formula; system; theory; remark; surface distortion energy [eV]; adsorbate preparation energy [eV]; interaction energy between the deformed adsorbate and the deformed surface [eV]; non-local van der Waals contribution to the adsorption energy [eV]
bis(N,N'-diisopropylacetamidinato)magnesium adsorbed on α-cristobalite SiO2(101) with 4.9 single silanols per nm²; coverage 0.61 per nm², intact; r2SCAN+rVV10; at best metastable, as a reacted form is lower in r2SCAN+rVV10; 0.84; 0.88; -3.23; -0.91